{"formula": "Sr2AgO2I", "sg": "R-3m", "xc": "SevenNet-l3i5 (machine-learned potential)", "c44 [GPa]": 12.22, "Poisson's ratio (Voigt–Reuss–Hill average)": 0.339, "aggregate compressional wave velocity VP [km/s]": 3.811, "vt (polycrystal) [km/s]": 1.880, "θD from the mean sound velocity [K]": 213.7}
{"formula": "Cd1 Hg2 Se1 Te2", "sg": "P3m1, no. 156", "xc": "GGA-PBEsol", "c44 [GPa]": 12.02, "Poisson's ratio (Voigt–Reuss–Hill average)": 0.361, "aggregate compressional wave velocity VP [km/s]": 2.952, "vt (polycrystal) [km/s]": 1.378, "θD from the mean sound velocity [K]": 144.6}
{"formula": "Mg1 N1 Ni1", "sg": "P4/mmm, no. 123", "xc": "MACE-MPA-0 (machine-learned potential)", "c44 [GPa]": 28.41, "Poisson's ratio (Voigt–Reuss–Hill average)": 0.296, "aggregate compressional wave velocity VP [km/s]": 6.542, "vt (polycrystal) [km/s]": 3.521, "θD from the mean sound velocity [K]": 515.3}
{"formula": "Ga1 Li1 S2", "sg": "I-42d, no. 122", "xc": "PET-MAD-S 1.6+D3(BJ) (machine-learned potential)", "c44 [GPa]": 36.40, "Poisson's ratio (Voigt–Reuss–Hill average)": 0.289, "aggregate compressional wave velocity VP [km/s]": 5.200, "vt (polycrystal) [km/s]": 2.834, "θD from the mean sound velocity [K]": 349.1}
{"formula": "Ti2MoNi", "sg": "P4/mmm", "case": "on the lattice of Ti2MoPd", "xc": "r²SCAN", "c44 [GPa]": 29.00, "Poisson's ratio (Voigt–Reuss–Hill average)": 0.362, "aggregate compressional wave velocity VP [km/s]": 5.178, "vt (polycrystal) [km/s]": 2.409, "θD from the mean sound velocity [K]": 323.0}
{"formula": "HfWZr2C4", "sg": "R-3m", "xc": "PET-MAD-S 1.6 (machine-learned potential)", "c44 [GPa]": 185.6, "Poisson's ratio (Voigt–Reuss–Hill average)": 0.224, "aggregate compressional wave velocity VP [km/s]": 6.620, "vt (polycrystal) [km/s]": 3.950, "θD from the mean sound velocity [K]": 566.5}
{"formula": "SrAg2Te2", "sg": "P-3m1", "xc": "HISS", "remark": "doubtful: the cell is unstable against strain in DFT", "c44 [GPa]": 5.11, "Poisson's ratio (Voigt–Reuss–Hill average)": 0.374}
{"formula": "Ag5 Si1", "sg": "P-62m, no. 189", "xc": "MACE-MPA-0 (machine-learned potential)", "c44 [GPa]": 19.23, "Poisson's ratio (Voigt–Reuss–Hill average)": 0.395, "aggregate compressional wave velocity VP [km/s]": 3.442, "vt (polycrystal) [km/s]": 1.433, "θD from the mean sound velocity [K]": 186.2}